## CaCu5 in No. 191
PBEsol results
density of states within about 0.2 eV of the Fermi level: 0.433 states/eV per atom